Computed values

| formula | space group | system | measured | method | remark | result |
|---|---|---|---|---|---|---|
| HfZr2TiN4 | P2/m | neutral N vacancy (next to 1 Hf, 2 Ti and 3 Zr), 32-atom cell, from the pure elements | - | DFT (r2SCAN) | - | defect formation enthalpy ΔH$_f$ 3.21 eV |
| Al2Ga2TeSeS2 | - | sheet | - | DFT-PBEsol | - | theoretical bandgap energy 1.26 eV |
| Pb$_2$SnTiO$_6$ | R3m, No. 160 | neutral Ti$_{Pb}$ center (site 2 of 2), vs. pure elements, 30 atoms/cell | - | SevenNet-l3i5 (machine-learned potential) | - | defect formation enthalpy ΔH$_f$ -0.83 eV |
| Zr2GeSiO8 | I-4 | Ta substituting for Zr (site 1 of 2), 1 in 8 | - | DFT-PBE | - | a 4.846 Å; lattice parameter c 10.59 Å; average of the 8 shortest interatomic distances from the doping site 2.185 Å; change in cell volume per atom -0.486 % |
| LaCu2InO4 | C2/m | - | - | SevenNet-l3i5 (machine-learned potential) | without LO-TO splitting | highest Γ-point phonon frequency 631 cm-1 |
| orthorhombic CrB | - | (001) facet, 7.2 Å thick | CrB (Cmcm): work function = 3.02 eV (extrapolated to 0 K from linear high-temperature dependence) | DFT (LDA) | doubtful | workfunction 4.95 eV |
| W$_5$Mo$_2$ | Fmmm, No. 69 | - | - | DFT-PBE | - | a 3.177 Å; lattice constant b 4.491 Å; lattice parameter c 31.49 Å; mass density 16.43 g/cm^3; mean nearest-neighbour distance 2.747 Å; minimum interatomic distance 2.740 Å |
| Ta3B2 | P4/mbm | (100) surface, 9.3 Å film | - | DFT-PBE | - | workfunction 4.17 eV |
| TiTaAl$_4$ | P2/m, No. 10 | - | - | DFT (LDA) | - | a 6.345 Å; lattice constant b 3.930 Å; lattice parameter c 7.749 Å; mass density 6.075 g/cm^3; mean nearest-neighbour distance 2.685 Å; β angle of the conventional unit cell 107.7 ° |
| Mg$_2$Ag | - | (001) thin film, ca. 10 Å thick | - | optB88-vdW | - | mean density of states in a window of roughly ±0.2 eV centred on E$_F$ 0.328 states/eV per atom |
| Ga$_3$Al$_2$Sb$_5$ | - | (11$\bar{2}$0) thin film, ≈9-Å-thick layer, film plane {110} in the underlying cubic frame | - | HSE06@PBE | - | theoretical minimum direct band gap 1.526 eV |
| 1T-SnSSe | - | 2D form, 1L | - | r²SCAN+rVV10 | doubtful | electron affinity (EA) 5.37 eV |
| rock salt CaSe | Fm$\bar{3}$m, No. 225 | (110) facet, 4.2 Å thick | bulk CaSe (NaCl type, Fm-3m): band gap = 3.85 eV (single crystal, 2 K, indirect, X conduction band to Γ valence band) | hybrid DFT (HSE06) | - | theoretical bandgap energy 3.32 eV |
| MgAg$_2$La | - | (110) thin film, ≈10-Å-thick layer, indices in the ordered crystal's lattice basis | - | DFT-PBE | - | mean density of states in a window of roughly ±0.2 eV centred on E$_F$ 0.797 states/eV per atom |
| NaLi$_5$P$_2$ | P3m1, No. 156 | (11$\bar{2}$0) facet, 10.8 Å thick | - | hybrid DFT (HSE06) | - | theoretical minimum direct band gap 1.837 eV |
| GeSiO$_4$ | Cmmm, No. 65 | Cl$_{O}$ center (next to 1 Ge and 2 Si), 1/16 substitution | - | DFT-PBEsol | doubtful: the moment doesn't fit the electron count, so bands are partly filled on this k-mesh | total spin moment per cell 0.526 μB; largest local spin magnetic moment μ$_{spin}$ 0.145 μB |